Computed values

With HSE06, we obtain for an O vacancy near the interface of orthorhombic Hf0.5Zr0.5O2(100) on amorphous SiO2 (5.8 Å into the amorphous SiO2 from interface 2, at a site bonded to 2 Si) (remark: one site in one model; a metastable level; this method missed its lab check) a vertical level above valence band of orthorhombic Hf0.5Zr0.5O2 (charge +2 to +1) of 4.45 eV, a lattice relaxation energy following the vertical +2 → +1 transition of 3.21 eV and a configuration coordinate displacement ΔQ for the +2/+1 transition of 8.1 amu^½ Å.